DFT results

monoclinic Na<sub>9</sub>U<sub>3</sub>Si<sub>4</sub>O<sub>20</sub>F<sub>2</sub> [P2/m] / r2SCAN+U / bulk modulus: 71 GPa
rhombohedral AuIrS<sub>2</sub> (gold iridium sulfide) [R-3m] / DFT (r2SCAN) / shear modulus: 40.7 GPa / Young modulus: 111 GPa / ν: 0.36 / ρ<sub>calc</sub>: 9.79 g cm⁻³ / bulk modulus under hydrostatic loading: 123 GPa / elastic anisotropy (universal index): 2.1